Computed values

- PaDy3K3S8 in #166: r2SCAN+rVV10 Pa–S nearest-neighbor distance 2.74 Å, Dy–S nearest-neighbor distance 2.75 Å, K–S nearest-neighbor distance 3.19 Å
- IrRb2BrCl5 in #107: r2SCAN+rVV10 Ir–Cl nearest-neighbor distance 2.33 Å, Ir–Br nearest-neighbor distance 2.46 Å, Rb–Cl nearest-neighbor distance 3.48 Å
- Ni4ZrSb in #216: r²SCAN closest Ni–Ni contact distance 2.42 Å, Zr–Ni nearest-neighbor distance 2.85 Å, Ni–Sb nearest-neighbor distance 2.86 Å
- Ir2TiCa in #123: r²SCAN Ti–Ir nearest-neighbor distance 2.63 Å, Ca–Ir nearest-neighbor distance 3.04 Å
- ordered Sr0.5Ca0.5Pd in #38: r²SCAN closest Pd–Pd contact distance 2.75 Å, Ca–Pd nearest-neighbor distance 3.06 Å, Sr–Pd nearest-neighbor distance 3.11 Å
- NbNa2F7 in #15: r²SCAN Nb–F nearest-neighbor distance 1.94 Å, Na–F nearest-neighbor distance 2.28 Å
- GaGdF6 in #148: r²SCAN Ga–F nearest-neighbor distance 1.89 Å, Gd–F nearest-neighbor distance 2.23 Å
- NbCe6O12 in #148: r2SCAN+U Nb–O nearest-neighbor distance 2.02 Å, Ce–O nearest-neighbor distance 2.28 Å
- Pd5ScP in #123: r²SCAN Pd–P nearest-neighbor distance 2.43 Å, Sc–Pd nearest-neighbor distance 2.79 Å
- Cd3Dy in #63: r²SCAN closest Cd–Cd contact distance 2.99 Å, Dy–Cd nearest-neighbor distance 3.17 Å
- Pd4RhNi4 in #139: r²SCAN Ni–Pd nearest-neighbor distance 2.60 Å, Rh–Pd nearest-neighbor distance 2.60 Å
- LaRuAl in Pnma: r²SCAN Ru–Al nearest-neighbor distance 2.60 Å, La–Ru nearest-neighbor distance 2.96 Å
- CdAg5Cl12 in #2: r2SCAN+rVV10 Ag–Cl nearest-neighbor distance 2.45 Å, Cd–Cl nearest-neighbor distance 2.57 Å
- OsSrF6 in #2: r²SCAN Os–F nearest-neighbor distance 1.90 Å, Sr–F nearest-neighbor distance 2.66 Å
- BiZr4SbAs2 in #187: r²SCAN Zr–As nearest-neighbor distance 2.68 Å, Zr–Sb nearest-neighbor distance 2.97 Å, Zr–Bi nearest-neighbor distance 3.03 Å
- U3MnK2O11 in #167: r2SCAN+U U–O nearest-neighbor distance 1.91 Å, Mn–O nearest-neighbor distance 2.20 Å, K–O nearest-neighbor distance 2.80 Å
- PdAg2 in C2/m: r²SCAN closest Ag–Ag contact distance 2.80 Å, closest Pd–Pd contact distance 2.81 Å, Pd–Ag nearest-neighbor distance 2.82 Å
- In2MnTeO8 in #65: r2SCAN+U Mn–O nearest-neighbor distance 1.85 Å, Te–O nearest-neighbor distance 1.91 Å, In–O nearest-neighbor distance 2.08 Å
- CuGaI2Br2 in P1: r2SCAN+rVV10 Ga–Br nearest-neighbor distance 2.37 Å, Cu–Br nearest-neighbor distance 2.46 Å, Ga–I nearest-neighbor distance 2.56 Å
- InPbNa2F8 in #47: r²SCAN In–F nearest-neighbor distance 2.18 Å, Pb–F nearest-neighbor distance 2.29 Å, Na–F nearest-neighbor distance 2.33 Å
- In2PdRhLa in #129: r²SCAN Pd–In nearest-neighbor distance 2.61 Å, Rh–In nearest-neighbor distance 2.64 Å, La–Rh nearest-neighbor distance 3.35 Å
- C15H11N3O6 in P-1: r2SCAN+rVV10 closest C–C contact distance 1.38 Å
- Pd5Ag in Cmmm: r²SCAN closest Pd–Pd contact distance 2.76 Å, Pd–Ag nearest-neighbor distance 2.78 Å
- IrCoSb2 in #164: r²SCAN Co–Sb nearest-neighbor distance 2.61 Å, Co–Ir nearest-neighbor distance 2.67 Å